Computed values

PBEsol gives Zr2PdSi2 [Immm] an incompressibility of 165 GPa. BLYP predicts that MnNiF6 [R-3] has a net spin moment of 0.62 μB/atom. When it is measured, the saturation moment per atom is 0.569 μB (LiSbF6 type, 4.2 K, magnetization vs 1/H).